Simulation summary

formula & symmetry & system & functional & remark & result \\
\hline
Ti4Pt4Ge3Si & R3m & V substituting for Ti (site 1 of 4), 1 in 12 & DFT-PBEsol & - & net spin moment of the cell 1 μB; largest spin moment on one atom 0.991 μB \\
c-boron monoarsenide & - & point defect Ni$_\text{B}$, site fraction 1/27 & mBJ & doubtful & net spin moment of the cell 0.185 μB; largest spin moment on one atom 0.091 μB \\
trigonal RuTlTeO$_6$ & P312 & point defect Cu$_\text{i}^{0}$, supercell of 27 atoms & DFT-HSE06 & - & net spin moment of the cell 4 μB; largest spin moment on one atom 1.144 μB \\
orthorhombic dicalcium stannate & Pbam & point defect P$_\text{O}$ (4-fold site), site fraction 1/16 & DFT-PBEsol & - & net spin moment of the cell 1 μB; largest spin moment on one atom 0.477 μB \\
orthorhombic SrN$_6$ & Fddd & point defect Si$_\text{N}$ (3-fold site), site fraction 1/36 & r²SCAN+D4 & - & net spin moment of the cell 1 μB; largest spin moment on one atom 0.180 μB \\
orthorhombic ordered Sn$_{0.5}$Si$_{0.5}$O$_2$ & Cmmm & vanadium dopant on a Sn site, site fraction 1/4 & mBJ & - & net spin moment of the cell 1 μB; largest spin moment on one atom 0.908 μB \\
hexagonal magnesium carbodiimide & P6$_3$/mmc & point defect B$_\text{C}$, 12.5% B-doped & DFT-r2SCAN & - & net spin moment of the cell 0.978 μB; largest spin moment on one atom 0.177 μB \\
trigonal AuCu & P$\bar{3}$m1 & point defect Co$_\text{Cu}$, site fraction 1/18 & DFT-r2SCAN & doubtful & net spin moment of the cell 1.769 μB \\
monoclinic HCrO$_2$ & Cc & point defect V$_\text{O}^{0}$ (site 2 of 2), supercell of 32 atoms & r²SCAN+rVV10 & - & net spin moment of the cell 0.000 μB; largest spin moment on one atom 2.798 μB \\
tetragonal CuInCl$_4$ & I$\bar{4}$ & point defect V$_\text{Cu}^{0}$, supercell of 30 atoms & DFT-PBEsol & - & net spin moment of the cell 1 μB; largest spin moment on one atom 0.184 μB \\
cubic Fr$_3$FeF$_6$ & Fm$\bar{3}$m & point defect Mg$_\text{Fe}$, site fraction 1/4 & r²SCAN+rVV10 & - & net spin moment of the cell 14 μB; largest spin moment on one atom 3.927 μB \\
orthorhombic ordered Mg$_{0.5}$Zn$_{0.5}$O & Pmc2$_1$ & point defect P$_\text{O}$ (next to 3 Mg and 1 Zn), site fraction 1/16 & r²SCAN+D3(BJ) & - & net spin moment of the cell 1 μB; largest spin moment on one atom 0.408 μB \\
rhombohedral KRhTe$_2$ & R3m & point defect Mn$_\text{Rh}$, site fraction 1/7 & r²SCAN+rVV10 & - & net spin moment of the cell 4 μB; largest spin moment on one atom 4.168 μB \\
monoclinic Li$_2$MnF$_5$ & C2/c & point defect V$_\text{F}^{0}$ (next to 2 Li and 1 Mn), supercell of 32 atoms & DFT-r2SCAN & - & net spin moment of the cell 1 μB; largest spin moment on one atom 4.221 μB \\
AlBN2 & P3m1 & neutral B vacancy, 36-atom cell & LAK & - & net spin moment of the cell 3 μB; largest spin moment on one atom 0.539 μB \\
rhombohedral LaCu$_3$S$_3$ & R$\bar{3}$ & point defect Ti$_\text{La}$, site fraction 1/4 & WC & - & net spin moment of the cell 1 μB; largest spin moment on one atom 0.965 μB \\
Fe3Nb3SO11 & P1 & far pair & DFT-r2SCAN & not the ground state; doubtful: the run may have ended in a false, metastable or unconverged electronic or spin state & net spin moment of the cell 28 μB \\
monoclinic dicesium plutonyl tetrachloride & C2/m & point defect N$_\text{O}$, 12.5% N-doped & DFT-PBEsol & - & net spin moment of the cell 7 μB; largest spin moment on one atom 1.636 μB \\
ordered WS$_{1.5}$Te$_{0.5}$ & - & vanadium dopant on a W site (next to 5 S and 1 Te) in a sheet, site fraction 1/12 & r²SCAN+D3(BJ) & - & net spin moment of the cell 1 μB; largest spin moment on one atom 0.630 μB \\
monoclinic ordered Sc$_{0.5}$In$_{0.5}$N & C2/c & point defect Si$_\text{N}$ (next to 3 In and 3 Sc), site fraction 1/16 & SCAN+rVV10 & doubtful & net spin moment of the cell 0.312 μB; largest spin moment on one atom 0.060 μB \\
rhombohedral Al$_6$As$_5$Sb & R3 & point defect Sb$_\text{i}^{0}$, supercell of 48 atoms & DFT-PBEsol & doubtful: the moment doesn't fit the electron count, so bands are partly filled on this k-mesh & net spin moment of the cell 0.746 μB; largest spin moment on one atom 0.118 μB \\
monoclinic MgMnF$_4$ & P2$_1$/c & point defect Cl$_\text{F}$ (next to 1 Mg and 2 Mn), site fraction 1/24 & HLE16 & - & net spin moment of the cell 0.000 μB; largest spin moment on one atom 4.742 μB \\
monoclinic PbCd$_3$Se$_2$Te$_2$ & Cm & point defect Sb$_\text{Se}$ (4-fold site), site fraction 1/8 & r²SCAN+rVV10 & doubtful & net spin moment of the cell 0.333 μB; largest spin moment on one atom 0.071 μB \\
orthorhombic dibarium silicate & - & point defect Sc$_\text{Ba}$ (20-fold site), site fraction 1/8 & DFT-PBEsol & - & net spin moment of the cell 0.999 μB \\
rhombohedral Rb$_3$WO$_3$F$_3$ & R3 & point defect As$_\text{O}$, site fraction 1/9 & DFT-PBEsol & - & net spin moment of the cell 1 μB; largest spin moment on one atom 0.434 μB \\
orthorhombic Na$_3$TlI$_4$ & Cmmm & point defect Te$_\text{I}$ (next to 5 Na and 1 Tl), 6.25% Te-doped & DFT-PBEsol & - & net spin moment of the cell 1 μB; largest spin moment on one atom 0.197 μB \\
triclinic MnBiVO$_5$ & P1 & point defect Ag$_\text{Mn}$, site fraction 1/4 & r²SCAN+rVV10 & - & net spin moment of the cell 4 μB; largest spin moment on one atom 4.301 μB \\
triclinic SrZrP$_2$O$_8$ & P$\bar{1}$ & point defect H$_\text{O}$ (site 7 of 8), site fraction 1/32 & DFT-PBEsol & - & net spin moment of the cell 1 μB; largest spin moment on one atom 0.315 μB \\
orthorhombic K$_2$Li$_4$AsSb & Pmm2 & point defect Si$_\text{Sb}$, site fraction 1/4 & DFT-r2SCAN & - & net spin moment of the cell 1 μB; largest spin moment on one atom 0.322 μB \\
cubic perovskite strontium ferrate(IV) & Pm$\bar{3}$m & point defect K$_\text{Sr}$, site fraction 1/8 & N12-SX & doubtful & net spin moment of the cell 28 μB \\
tetragonal ordered Sc$_{0.5}$Al$_{0.5}$N & P4mm & point defect V$_\text{Al}^{0}$ (site 2 of 3), supercell of 48 atoms & r²SCAN+D3(BJ)-ATM & doubtful: the moment doesn't fit the electron count, so bands are partly filled on this k-mesh & net spin moment of the cell 2.223 μB; largest spin moment on one atom 0.486 μB \\
triclinic ordered AlP$_{0.5}$As$_{0.5}$ & P1 & point defect Si$_\text{As}$ (site 4 of 4), site fraction 1/8 & DFT-PBEsol & doubtful: it relaxed to a cell whose proportions differ from the given one's by over 8% & net spin moment of the cell 0.556 μB; largest spin moment on one atom 0.084 μB \\